First-principles data

Compound; Space group; Case; Theory; Remark; Result
argutite (germanium oxide); -; N replacing O, total magnetic moment 1 μB for q = +4 and 0 μB for q = +3, metastable configuration at q = +3; r2SCAN; "it has rearranged away from the named sites; the same atoms are lower as another defect; one charge is never the lowest (negative U); one charge would lose its carrier to a band; such barriers missed their lab check, and real ones can be far lower"; classical capture barrier from the configuration-coordinate curves (hole capture at charge +3) 0.57 eV
interstitial H near the Si(110)/SiO2 interface; -; on the a-SiO2 side, 3.0 Å from interface 2, bonds: 1 O at charge +1, 1 Si at charge -1; r2SCAN; "one site in one model; one charge is only metastable; its rebonding leaves an atom further out short of a bond; the H stays a proton, with its electrons on the stack's own atoms; its depth differs with its charge; the same calculation in HSE06 missed its lab check"; transition level above valence band of Si (0/-1) 0.84 eV
a-In-Ga-O (cation ratio In:Ga = 1:1); -; Ga atom (bonded to 4 O at 1.86 to 1.90 Å), pristine, quenched model 8; LAK on r2SCAN geometries; "such values missed their lab check; a learned potential made the glass"; quadrupole coupling C_Q of ⁷¹Ga -12.7 MHz
Co/Si-terminated CoSi2(110) with F in a subsurface interstitial position; -; F adlayer at 4.9 at./nm² (4 at./cell), most weakly held atom buried at its energetically preferred site no more than 2.15 Å down, rest of the layer still on the surface; rev-vdW-DF2; metastable, as a structure with a displaced host atom lies over 1 eV lower; "vibrational frequency of F in the fixed host (lowest of three modes) 177 cm⁻¹; vibrational frequency of F in the fixed host (middle of three modes) 370 cm⁻¹; vibrational frequency of F in the fixed host (highest of three modes) 487 cm⁻¹"
a-InGaZnO (In:Ga:Zn = 2:1:3); -; "O atom (bonded to 1 In and 3 Zn; 3.06 Å from the defect) at interstitial H (charge -1; as a hydroxyl; nearest metals Zn at 2.2 Å, In at 2.4 Å, In at 2.6 Å, Zn at 2.7 Å and Zn at 2.8 Å)"; r2SCAN; "such values missed their lab check; a learned potential made the glass; it may ionize in a larger cell; metals trap two of the electrons, and in HSE06 such forms are almost never as stable as charge +1"; "quadrupole coupling C_Q of ¹⁷O -3.35 MHz; field-gradient asymmetry η 0.30"
titanium trialuminide; I4/mmm, tetragonal; Ti randomly substituted for Al, Strukturbericht D0_22, 3.1 per 100 sites (4% on the Al sublattice), moments initially set parallel; PBEsol; relaxed without spin; "mean size of an atom's magnetic moment 0.00 μB; largest size of an atom's magnetic moment 0.04 μB"
one-layer MoS2 with 8.6 S atoms per nm² replaced by Cl; -; recoil ejection of MoCl from the surface, outward-normal kick to the whole MoCl group incl. shared ligands, 3 Mo-S, 2 Mo-Cl and 2 Cl-Mo bonds to the surface, Mo 1.97 Å below the highest atom, 1.40 nm² cell, 0 K, one trajectory, 12.84 eV recoil; r2SCAN molecular dynamics; -; "gain in potential energy (at 147.56 fs) 9.04 eV; gain in potential energy (at 177.28 fs) 9.67 eV; gain in potential energy (at 219.75 fs) 9.11 eV; gain in potential energy (at 270.71 fs) 8.94 eV; gain in potential energy (at 314.7 fs) 9.59 eV; gain in potential energy (at 369.91 fs) 9.90 eV"
diffusion of the pair of substitutional S and a vacancy on Al sites along the coincidence interface of Al3Sc(111) with N-terminated TiN(111); -; 1:4 surface unit cells, twist angle 0°, in-plane strain in TiN of -3.4% and -3.4%; RPBE; "the same calculation in r2SCAN missed its lab check; an idealized interface"; segregation energy from the same defect in bulk Al3Sc (negative if bound) -0.73 eV
monoclinic ZrO2; P21/c; La on Zr's site next to a vacancy of O, charge -1, on the O site with 3 Zr at 2.05 to 2.16 Å; r2SCAN; such values missed their lab check; "initial-state O 1s binding-energy shift from the perfect crystal (mean over 2 atoms 3.3 Å from the defect's centre, the lower in value of 2 sorts there) -0.43 eV; initial-state O 1s binding-energy shift from the perfect crystal (one atom 3.3 Å from the defect's centre, the higher in value of 2 sorts there) -0.14 eV; initial-state O 1s binding-energy shift from the perfect crystal (one atom 3.4 Å from the defect's centre) 0.01 eV; initial-state O 1s binding-energy shift from the perfect crystal (one atom 3.9 Å from the defect's centre) -0.05 eV; initial-state O 1s binding-energy shift from the perfect crystal (one atom 4.9 Å from the defect's centre) -0.33 eV"
zinc-blende boron phosphide; -; Co interstitial, charge state +1, 2 unpaired electrons, free-carrier scattering neglected, defect concentration 1 × 10²⁰ cm⁻³; HSE06 (partly with r2SCAN force constants) + T-matrix and Boltzmann transport; "the same calculation in r2SCAN missed its lab check on dopants that give free carriers; leaves out scattering by the defect's spin or reorientation; from a small supercell, whose images affect the defect strongly"; "mean phonon-defect scattering rate (1.5 THz) 0.15 ns⁻¹; mean phonon-defect scattering rate (2 THz) 0.51 ns⁻¹; mean phonon-defect scattering rate (3 THz) 3.6 ns⁻¹; mean phonon-defect scattering rate (4 THz) 21 ns⁻¹; mean phonon-defect scattering rate (6 THz) 240 ns⁻¹; mean phonon-defect scattering rate (8 THz) 75 ns⁻¹"
C2H6 on C-type (bixbyite) Y2O3(111) after fluorination to 3.1 bridging F per square nanometre; -; adsorbed without dissociation, 0.52/nm²; r2SCAN+rVV10; -; "shortest bond from adsorbate C to surface Y 3.13 Å; largest change in C-H bond length on adsorption 0.006 Å; largest change in C-C bond length on adsorption 0.000 Å"
Si-rich a-SiN:H with 13 at.% H (Si52N56H16 model); -; reaction Si-H + NH3 → Si-NH2 + H2 of one molecule with one Si-H bond, at one 1.48 Å bond picked as typical, with the attacked Si bonded to H at 1.48, N at 1.75, N at 1.76 and Si at 2.25 Å, and the leaving H to 1 Si, before the molecule comes; r2SCAN+rVV10; the glass is a bond-switching model; "Bader charge of the attacked Si 1.90 e; Bader charge of the leaving H -0.66 e"